Simulation summary

| Crystal | Space group | Functional | Remark | Result |
|---|---|---|---|---|
| As2TeSeCl2 | #2 | PET-OMat-S+D3(BJ) (machine-learned potential) | - | volume 25.6 Å³ per atom |
| InScSb2Se6 | #160 | r2SCAN+rVV10 | without LO-TO splitting | highest zone-center phonon 271 cm⁻¹ |